Computed values

Task: estimate the PBEsol result for MoW₃O₁₂ in Pmm2, orthorhombic (-1% biaxial strain in the (010) plane).
Answer: strain energy per atom 2.424 meV per atom and ⟨σ∥⟩ (tension positive) -2.575 GPa

Q: What does TASK give for AuAgS in P1, triclinic (P1 order with 62% unlike pairs)?
A: The computed energy band gap is 2.13 eV.

Q: What does r2SCAN-L give for Pt₁₀TiTa in Pmmm, orthorhombic (on the lattice of TaTiIr10)?
A: The near-Fermi-level density of states (DOS, window half-width ≈ 0.4 eV) is 0.708 states/eV per atom.

Q: What does PBEsol give for CoPtCuAl5 in P4mm?
A: The net magnetic moment μ is 0.02 μ_B/atom.

Q: What does TASK give for Cd₃BeS₄ in I-42m, tetragonal?
A: The me* is 0.25 m_e.

Task: estimate the PET-OMat-S (machine-learned potential) result for ZnNi₂Co in P4/mmm, tetragonal.
Answer: B0 166 GPa

Measurements on GeTe (distorted rock-salt, R3m) at ambient pressure find a refractive index of 6 (electronic part, low-frequency (long-wavelength) limit).
Q: What does LAK give for γ-GeTe in Pnma (at 1 GPa) (remark: doubtful: the cell's symmetry or starting geometry may have kept it from a lower structure)?
A: The spectral reflectance at 589 nm is 77.90 %, the refractive index at 589 nm is 3.161, the absorption index k at 589 nm is 6.317, the refractive index at 193 nm is 1.699 and the absorption index k at 193 nm is 1.184.

Q: What does r2SCAN give for Al₅InAs₃Sb₃ in P3m1, trigonal?
A: The me* is 0.12 m_e.